DFT results

formula & space group & method & incompressibility [GPa] \\
\hline
monoclinic Bi₁₂CoIn₃O₂₈ & C2, No. 5 & r²SCAN & 104 \\
RbIn4 & I4/mmm & r2SCAN+rVV10 & 34 \\
orthorhombic TiV₂O₄ & Cmmm, No. 65 & r2SCAN+rVV10 & 137 \\
hexagonal W₅N₆ & P6₃/mcm, No. 193 & r²SCAN & 353 \\
cubic BaPbO₃ & - & r2SCAN+rVV10 & 126 \\
Co2AlSi2 & P-3m1 & r²SCAN & 197 \\
UFeB4 & Pbam & r2SCAN+rVV10 & 231 \\
Li16Mn7VTe8O48 & R3 & r2SCAN+U & 156 \\